First-principles data

We ran PBEsol on Pt-site Co (Co_Pt) in La2PtPd5 (space group Pbam, #55) (1 out of 4) and found that its substitution energy is 2.1 eV. We ran HSE06 on Pd-site Ni (Ni_Pd) in SrPdIn4 (space group P2_1/m, #11) (1 out of 4) and found that its substitution energy is 1.1 eV. When Ag-site Cd (Cd_Ag) in AgCuFe2O4 (space group P-6m2, #187) (1 out of 4) is calculated with PBEsol (remark: doubtful: it relaxed to a cell whose proportions differ from the given one's by over 8%), the substitution energy is -0.5 eV. When Ti-site Cr (Cr_Ti) (3-fold site) in ε-titanium monoxide (1 out of 18) is calculated with r²SCAN+rVV10, the substitution energy is 2.8 eV.